First-principles data

| Formula | Case | Theory | log10(kf/s⁻¹) at 200 °C | log10(kf/s⁻¹) at 300 °C | log10(kf/s⁻¹) at 400 °C | log10 of the site-normalized backward rate constant in s⁻¹ at unit coverages, 300 °C |
|---|---|---|---|---|---|---|
| the reaction SiClOC(CH3)(CHC(CH3)(O))* → acac* + SiCl* on Co/Si-terminated CoSi2(110) | acac: acetylacetonate | harmonic transition-state theory on RPBE//rev-vdW-DF2 | 4.5 | 6.0 | 7.0 | 2.5 |